First-principles data

w-AlN:Er with Er at 16.7% of cation sites, zero external stress, random alloy modelled by one Al40Er8N48 SQS, no domain walls by DFT (LDA) (remark: the same calculation in r2SCAN+rVV10 missed its lab check) → d33 11.3 pm/V, d31 -4.8 pm/V, d15 -4.1 pm/V, d33,f with in-plane substrate clamping, along c 7.03 pm/V